We ran HISS on H interstitial near SiO2 on both polar faces of GaN (interface 2: SiO2 on the (000-1) N-terminated face of GaN, site 4.8 Å into the GaN, bonded to 1 N at q = +1, to 3 Ga at q = -1) (remark: one site in one model; a metastable level in HSE06; the same calculation in HSE06 missed its lab check) and found that its transition level above valence band of GaN (0/-1) is 2.38 eV.